First-principles data

- Pd4Cu3Ge [I4/mmm, No. 139]: MACE-MPA-0 (machine-learned potential) formation enthalpy -0.3 eV atom⁻¹
- Bi5GeS5 [C2/m, No. 12]: WC (remark: doubtful: it includes the strain energy of another functional's geometry) formation enthalpy -0.2 eV atom⁻¹
- Rb2CaSnTe4 [I-42m]: PET-OMAD-S+D3(BJ) (machine-learned potential) formation enthalpy -0.9 eV atom⁻¹
- PbLa2O4 [Fd-3m, No. 227]: GGA-PBEsol formation enthalpy -2.7 eV atom⁻¹